Simulation summary

trigonal CsSrSbBr$_{6}$ (P312), (11$\bar{2}$0) surface, 3.8 Å film | vdW-DF2 (remark: doubtful: it includes the strain energy of another functional's geometry) | E$_{surf}$ 0.2 J m⁻²